DFT results

crystal; space group; method; heat of formation [eV per atom]
Zr3S2Se2Te2; C2/m, #12; rev-vdW-DF2; -1.3